Calculated properties

Within r2SCAN, Be on C's site in C (Fd-3m) (charge +1, 3 unpaired electrons) is found to have a Be displacement from the ideal lattice site of 0.02 Å.